Calculated properties

We ran r²SCAN+rVV10 on the (010) surface of CdAg2SiTeSe3 in Cm and found that its specific surface energy is 0.51 J/m^2.
We ran r2SCAN meta-GGA on V2NiO6 in P-1 and found that its K0 is 113 GPa.
We ran HSE06 hybrid DFT on Al2Si2O7 in C2/c and found that its phonon thermal conductivity in the direction of highest conductivity at 300 K from HSE06 Boltzmann transport calculations is 23.59 W m-1 K-1.
When the (201) surface of W4Nb in C2/m is calculated with r2SCAN meta-GGA, the specific surface energy is 3.69 J/m^2.
We ran r2SCAN meta-GGA on Cu4YP3 in P4/nmm and found that its transport spin polarisation Pt (negative for minority spin) is 0.00 %, its ħω_p (minimum over directions) is 2.66 eV, its largest principal plasma frequency is 3.08 eV, its ρλ product is 34.6 10⁻¹⁶ Ω m², its ρλ figure of merit along the optimum axis is 32.6 10⁻¹⁶ Ω m² and its ρ × λ (worst-case axis) is 39.5 10⁻¹⁶ Ω m².
We ran r²SCAN+U on SrZnFeP2O8 in P-1 and found that its K0 is 89 GPa.
We ran Meep, on r²SCAN with the gap of HSE06 on CaTiB2O6 in R-3 and found that its efficiency η of a metalens zone (λ = 532 nm) is 21.9 %.
We ran linear response in r²SCAN on Sc4P3S in Cmmm and found that its electron-phonon coupling constant λ is 0.18.
When LaYO2(O2) in Cm is calculated with r²SCAN0 (remark: without LO-TO splitting), the top zone-centre optical mode is 961 1/cm.
When Sn4Rh6Ac in P-6m2 is calculated with r2SCAN meta-GGA, the elastic shear modulus is 55 GPa and the elastic modulus (E) is 148 GPa.
When HfSrSiO5 in C2/c is calculated with BSE on r²SCAN, the O K-edge linear dichroism is 1.07 Mb and the redshift of the first oxygen K-edge peak from the conduction band onset by the Bethe-Salpeter equation is -3.1 eV.
We ran G0W0@r²SCAN (with r²SCAN's spin-orbit coupling added) on KTlSiSe3 in C2/m and found that its smallest direct bandgap in single-shot GW (G₀W₀) with spin–orbit effects is 3.39 eV and its calculated difference between the direct and fundamental band gaps (G0W0+SOC) is 0.31 eV.